DFT results

[HSE06 ΔSCF on r²SCAN+rVV10 geometries] a-SiO2 with OH coverage of 4.1 nm⁻², F atom (in a molecule with no bond to the surface; bonded to Cl; accepting an H bond from O; one of 2 alike) of intact adsorbed ClF3, coverage 0.69 per nm² (remark: not checked against measurements; one small patch, and a learned potential made the glass; the surface is metastable, as it has a lower form): core-level F 1s binding-energy shift relative to F bonded to Cl in gaseous ClF3, F-Cl 1.71 Å = -1.36 eV
[r²SCAN ΔSCF on r²SCAN+rVV10 geometries] bare Cu(100), F atom (bonded to 2 Cu of the surface; one of 2 alike) of reacted XeF2 (split into Xe (on Cu) and 2 × F (on Cu)), coverage 0.99 per nm² (remark: not checked against measurements; other products may be lower): F 1s binding energy shift relative to F bonded to Xe in gas-phase XeF2 (work function of the adsorbate-free surface added) = -3.91 eV, F 1s BE shift, initial-state part (adsorbate-free surface WF added, reference: F bonded to Xe in gas-phase XeF2) = -1.14 eV, F 1s BE shift due to final-state effects, referenced to F bound to Xe in XeF2 vapor (WF of the adsorbate-free surface added to the BE) = -2.77 eV
[PBEsol ΔSCF on r²SCAN+rVV10 geometries] HfO2(001) (monoclinic, aminated, 3.8 bridging NH2 + 3.8 bridging OH per nm²), F atom (bonded to Si; one of 2 alike) of intact adsorbed SiF4, coverage 0.95 per nm² (remark: not checked against measurements; the surface is metastable, as it has a lower form): F 1s binding energy minus that of F bonded to Si in gaseous SiF4 = -4.63 eV
[HSE06 ΔSCF on r²SCAN+rVV10 geometries] bare β-Si3N4(0001), F atom (in BF2; bonded to B, and to Si of the surface) of reacted BF3 (split into BF2 (on N and Si) and F (on Si)), coverage 0.67 per nm² (remark: not checked against measurements; the surface is metastable, as it has a lower form; other products may be lower): F 1s binding energy minus that of F bonded to B in gaseous BF3 = -0.14 eV
[r²SCAN ΔSCF on r²SCAN+rVV10 geometries] (2×2)-O/Ru(0001) (0.25 ML, hcp hollow), F atom (in F5W; bonded to W, and to Ru of the surface; one of 2 alike) of the adsorbed product of the step WF6 → WF5* + F*, coverage 0.99 per nm² (remark: not checked against measurements; the product may have lower forms): F 1s binding energy shift relative to F bonded to W in gas-phase WF6 (work function of the adsorbate-free surface added) = -3.50 eV, F 1s BE shift, initial-state part (adsorbate-free surface WF added, reference: F bonded to W in gas-phase WF6) = -0.88 eV, F 1s BE shift due to final-state effects, referenced to F bound to W in WF6 vapor (WF of the adsorbate-free surface added to the BE) = -2.62 eV
[all-electron r²SCAN ΔSCF on r²SCAN+rVV10 geometries] gaseous carbonyl fluoride (COF2), F atom (bonded to C; one of 2 alike), isolated molecule: F 1s binding energy minus that of F bonded to H in gaseous HF = 1.23 eV
[r²SCAN ΔSCF on r²SCAN+rVV10 geometries] clean anatase TiO2(101) surface, F atom (bonded to Ti of the surface) of reacted SiF4 (split into F3Si (on O and Ti) and F (on Ti)), coverage 0.86 per nm² (remark: not checked against measurements; other products may be lower): F 1s binding energy minus that of F bonded to Si in gaseous SiF4 = -5.21 eV, ΔBE_initial(F 1s) vs. F bonded to Si in SiF4(g) = -1.76 eV, F 1s core-level shift minus its initial-state part, relative to F bonded to Si in gas-phase SiF4 = -3.45 eV
[PBEsol ΔSCF on r²SCAN+rVV10 geometries] bare hexagonal La2O3(0001), F atom (in F5Mo; bonded to Mo, and to 2 La of the surface; F-Mo 2.07 Å, F-surface La 2.70 to 2.71 Å) of reacted MoF6 (split into F5MoO (with O from the slab, on La) and F (on La)), coverage 0.83 per nm² (remark: not checked against measurements; other products may be lower; a little less sure, as it converged slowly): F 1s binding energy minus that of F bonded to Mo in gaseous MoF6 = -3.46 eV
[PBEsol ΔSCF on r²SCAN+rVV10 geometries] bare CoSi2(111), ending in a Si-Co-Si trilayer, F atom (bonded to Ta, and to Si of the surface; one of 2 alike) of intact adsorbed TaF5, coverage 0.91 per nm² (remark: not checked against measurements; partly dissociated, with a bond stretched by over 18%): ΔE_B(F 1s) + Φ(adsorbate-free surface), relative to the average over 5 F bonded to Ta in gaseous TaF5 = -2.39 eV
[PBEsol ΔSCF on r²SCAN+rVV10 geometries] adsorbate-free Ir(111), F atom (bonded to S; F-S 1.67 Å; one of 2 alike) of intact adsorbed SF4, coverage 0.98 per nm² (remark: not checked against measurements; at best metastable, as a reacted form is lower): ΔE_B(F 1s) + Φ(adsorbate-free surface), relative to gaseous SF4 F bonded to S at 1.66 Å = -2.48 eV
[r²SCAN ΔSCF on r²SCAN+rVV10 geometries] hydroxylated (-111) surface of monoclinic ZrO2 with 4.5 bridging OH groups per nm², F atom (bonded to W, and to Zr of the surface; one of 3 alike) of intact adsorbed WF6, coverage 0.75 per nm² (remark: not checked against measurements; a bond of the surface opens): F 1s binding energy minus that of F bonded to W in gaseous WF6 = -3.64 eV, ΔBE_initial(F 1s) vs. F bonded to W in WF6(g) = -2.26 eV, F 1s core-level shift minus its initial-state part, relative to F bonded to W in gas-phase WF6 = -1.38 eV
[HSE06 ΔSCF on r²SCAN+rVV10 geometries] hydroxylated MgO(111), with 13.1 bridging OH per nm², F atom (bonded to 3 Mg of the surface; accepting an H bond from O) of reacted CF2 (split into CHFO (with OH from the slab, with no bond to the surface) and F (on Mg)), coverage 1.09 per nm² (remark: not checked against measurements; other products may be lower): F 1s binding energy minus that of F bonded to C in gaseous CF2 = -6.93 eV